Computed values

| Crystal | Case | Method | Remark | Result |
|---|---|---|---|---|
| gaseous MoO2(NEtMe) | name: (ethylmethylamido)dioxomolybdenum | ωB97M-V//ωB97X-D3(BJ) | - | energy of the relaxed cation relative to the cation at the neutral geometry -0.32 eV; change in anion energy upon geometry optimization from the neutral structure -0.11 eV |
| gaseous SbH2Cl | name: chlorodihydridoantimony | ωB97M-V//ωB97X-D3(BJ) | - | energy change of the cation on relaxation from the neutral geometry (with rearrangement) -0.83 eV; change in anion energy upon geometry optimization from the neutral structure -0.85 eV |
| gaseous IrCp(NH3) | name: ammine(cyclopentadienyl)iridium | ωB97M-V//ωB97X-D3(BJ) | - | energy of the relaxed cation relative to the cation at the neutral geometry -0.23 eV |
| gaseous SnCl2 | name: tin dichloride | ωB97M-V//ωB97X-D3(BJ) | - | energy of the relaxed cation relative to the cation at the neutral geometry -0.25 eV; change in anion energy upon geometry optimization from the neutral structure -0.22 eV |
| gaseous C2F5I | name: pentafluoroiodoethane | ωB97M-V//ωB97X-D3(BJ) | - | energy of the relaxed cation relative to the cation at the neutral geometry -0.27 eV |
| gaseous InCl2(OMe) | name: dichloro(methoxo)indium | ωB97M-V//ωB97X-D3(BJ) | - | energy of the relaxed cation relative to the cation at the neutral geometry -0.79 eV; change in anion energy upon geometry optimization from the neutral structure -1.31 eV |
| gaseous SnH2I | name: dihydridoiodotin | ωB97M-V//ωB97X-D3(BJ) | - | energy of the relaxed cation relative to the cation at the neutral geometry -0.83 eV; change in anion energy upon geometry optimization from the neutral structure -0.72 eV |
| gaseous Zr(NEt2)2 | name: bis(diethylamido)zirconium | ωB97M-V//ωB97X-D3(BJ) | a ground state's spin is unsure; spin-contaminated; not a one-electron transition, so may not be a spectrum's first strong band | energy change of the cation on relaxation from the neutral geometry (with rearrangement) -0.47 eV |
| gaseous InH3(py) | name: trihydrido(pyridine)indium | ωB97M-V//ωB97X-D3(BJ) | - | negative of the cation's reorganisation energy from the neutral geometry (cation fragments into a loose complex) -2.04 eV; change in anion energy upon geometry optimization from the neutral structure -0.30 eV |
| gaseous SnHF2 | name: difluorohydridotin | ωB97M-V//ωB97X-D3(BJ) | - | energy of the relaxed cation relative to the cation at the neutral geometry -1.10 eV; change in anion energy upon geometry optimization from the neutral structure -0.54 eV |
| gaseous AlCl2(OH2) | name: aquadichloroaluminium | ωB97M-V//ωB97X-D3(BJ) | - | energy of the relaxed cation relative to the cation at the neutral geometry -1.48 eV; anion relaxation energy, E(relaxed) − E(at neutral geometry), for an anion in loosely bound fragments -0.94 eV |
| gaseous SnMe2(SiH3) | name: dimethyl(silyl)tin | ωB97M-V//ωB97X-D3(BJ) | - | energy of the relaxed cation relative to the cation at the neutral geometry -0.83 eV; change in anion energy upon geometry optimization from the neutral structure -0.67 eV |
| gaseous AlH2(OiPr) | name: dihydrido(isopropoxo)aluminium | ωB97M-V//ωB97X-D3(BJ) | - | energy of the relaxed cation relative to the cation at the neutral geometry -0.79 eV |
| gaseous AlMe2(NMe2) | name: (dimethylamido)dimethylaluminium | ωB97M-V//ωB97X-D3(BJ) | - | energy of the relaxed cation relative to the cation at the neutral geometry -0.41 eV |
| gaseous SiO | name: silicon monoxide | ωB97M-V//ωB97X-D3(BJ) | - | energy of the relaxed cation relative to the cation at the neutral geometry -0.01 eV |
| gaseous AuF | name: gold monofluoride | ωB97M-V//ωB97X-D3(BJ) | - | energy of the relaxed cation relative to the cation at the neutral geometry -0.05 eV; change in anion energy upon geometry optimization from the neutral structure -0.12 eV |
| gaseous RuH2(CO)2 | name: dicarbonyldihydridoruthenium | ωB97M-V//ωB97X-D3(BJ) | - | energy change of the cation on relaxation from the neutral geometry (with rearrangement) -0.64 eV; change in anion energy upon geometry optimization from the neutral structure -0.53 eV |
| gaseous InH2(SMe) | name: dihydrido(methanethiolato)indium | ωB97M-V//ωB97X-D3(BJ) | - | energy of the relaxed cation relative to the cation at the neutral geometry -0.47 eV; change in anion energy upon geometry optimization from the neutral structure -0.57 eV |
| gaseous CF3CF2CH3 | name: 1,1,1,2,2-pentafluoropropane | ωB97M-V//ωB97X-D3(BJ) | - | energy of the relaxed cation relative to the cation at the neutral geometry -1.33 eV |
| gaseous Hf(NH2) | name: amidohafnium | ωB97M-V//ωB97X-D3(BJ) | spin-contaminated | energy of the relaxed cation relative to the cation at the neutral geometry -0.13 eV |
| gaseous IrHF3 | name: trifluorohydridoiridium | ωB97M-V//ωB97X-D3(BJ) | spin-contaminated | energy of the relaxed cation relative to the cation at the neutral geometry -0.92 eV |
| gaseous NbH5 | name: niobium pentahydride | ωB97M-V//ωB97X-D3(BJ) | - | energy change of the cation on relaxation from the neutral geometry (with rearrangement) -3.63 eV; change in anion energy upon geometry optimization from the neutral structure -0.21 eV |
| gaseous pyrrole | - | ωB97M-V//ωB97X-D3(BJ) | - | energy of the relaxed cation relative to the cation at the neutral geometry -0.20 eV |
| gaseous Si(CF3)4 | name: tetrakis(trifluoromethyl)silane | ωB97M-V//ωB97X-D3(BJ) | the ion is at best metastable | energy of the relaxed cation relative to the cation at the neutral geometry -1.18 eV |